[r²SCAN+D4] orthorhombic HoB in Cmcm, orthorhombic: B0 = 75 GPa
[r²SCAN+rVV10] InMoO4 in Cmmm (remark: the magnetic order is undecided): largest local moment = 0.52 μ_B, net magnetization = 0.16 T, energy change from FM to the most stable non-FM ordering = 1 meV per magnetic atom
[r²SCAN+rVV10] dolomite-type SrSnB2O6 in R-3, rhombohedral: G = 53 GPa, Young's modulus of elasticity = 140 GPa
[r²SCAN+rVV10] monoclinic Sc4C2I5 in C2/m, monoclinic: ρ = 4.96 g/cm3, E_hull (compound itself excluded from the hull) = 60 meV atom⁻¹, cohesive energy (E_coh) = 4.72 eV atom⁻¹, DOS(EF) = 0.11 per eV per atom
[r²SCAN] Zr4V4Ni3Ru in Amm2 (remark: the magnetic order is undecided): largest local moment = 1.06 μ_B, net magnetization = 0.20 T, unsigned degree of spin polarisation at EF = 6 %, energy change from FM to the most stable non-FM ordering = 0.0 meV per magnetic atom
[r²SCANh] triclinic ordered Mg3Ga0.125Al1.875N4 in P1, triclinic: volume per atom = 11 A^3/atom
[DD-r²SCANH] orthorhombic CNSOF5 in Pnma, orthorhombic: excess of the smallest direct bandgap over the fundamental bandgap at the DD-r2SCANH level = 0.00 eV
[r²SCAN, contact part] Fe2AlO6 in P321, element: Fe: Fermi contact hyperfine field at Fe = 16.8 T
[r²SCAN+rVV10] Sc2Nb3Ge3 in Amm2: volume per atom = 18 A^3/atom
[r²SCANh] Y7ScNb8O32 in C2: net magnetic moment μ = 0.0 μB/atom
[r²SCAN, at 300 K with vibrations] Sc2Ti2O7 in C2/m: mean atomic volume at T = 300 K (r²SCAN, lattice vibrations included) = 13.17 A^3/atom
[r²SCAN] hexagonal GaHfPd2 in P63/mmc, hexagonal, neutral point defect V_Hf: vacancy-induced change in total magnetic moment = 0.00 μ_B
[r²SCAN] monoclinic HgCu2GeTeS3 in Cm, monoclinic, (010)-oriented surface (remark: on (010), nearest to Hg and S): r2SCAN activation energy for H2 dissociation from the gas phase = 0.87 eV, r2SCAN transition-state energy for H2 dissociation = 0.87 eV
[the study of a defect (r²SCAN, against HSE06's band edges)] wurtzite ZnS in P63mc, hexagonal, point defect Fe_i: energy of formation of the defect with the Fermi energy at the gap centre, in the growth limit that favours it = 2.53 eV, interstitial formation energy at mid-gap (elemental reference) = 2.53 eV
[B3LYP] cubic InMg31Ge16 in I-43m, cubic: ρ = 3.18 g/cm3, E_hull (compound itself excluded from the hull) = 21 meV atom⁻¹
[r²SCAN+rVV10] chalcopyrite AlCuSe2 in I-42d, tetragonal: formation energy = -0.7 eV atom⁻¹